DFT results

Q: What does LAK on r²SCAN geometries give for a Zn atom (with a share of the trapped electrons; neighbours O at 1.88 and 1.99 Å; nearest metal Zn at 2.40 Å; 1.77 Å from the defect) at an O vacancy holding one H (charge -1; as H on metal; the missing O was bonded to 1 Ga and 3 Zn; nearest metals Zn at 1.8 Å, Zn at 1.9 Å, Zn at 1.9 Å, Ga at 2.3 Å and Zn at 3.2 Å) in amorphous Ga-Zn oxide (Ga:Zn = 1:2) (remark: such values missed their lab check; a learned potential made the glass; metals trap two of the electrons, and in HSE06 such forms are almost never as stable as charge +1)?
A: The C_Q(⁶⁷Zn) is 40.0 MHz and the η (EFG) is 0.35.

Task: estimate the r2SCAN meta-GGA result for a Zn atom (bonded to 4 O; 4.00 Å from the defect) at an O vacancy holding one H (charge -1; as H on metal; the missing O was bonded to 4 Zn; nearest metals Zn at 1.9 Å, Zn at 2.0 Å, Zn at 2.1 Å, Zn at 2.2 Å and Zn at 3.4 Å) in amorphous gallium zinc oxide with an atomic Ga:Zn ratio of 1:5 (remark: such values missed their lab check; a learned potential made the glass; it may ionize in a larger cell; metals trap two of the electrons, and in HSE06 such forms are almost never as stable as charge +1).
Answer: C_Q(⁶⁷Zn) -22.4 MHz and η (EFG) 0.77

Q: What does r2SCAN meta-GGA give for a Zn atom (bonded to 4 O; 2.38 Å from the defect) at interstitial H (charge +1; as a hydroxyl; nearest metals Zn at 2.4 Å, Zn at 2.5 Å, In at 2.6 Å, In at 2.7 Å and In at 2.7 Å) in amorphous In-Zn oxide (In:Zn = 1:3) (remark: such values missed their lab check; a learned potential made the glass)?
A: The C_Q(⁶⁷Zn) is 27.1 MHz and the η (EFG) is 0.64.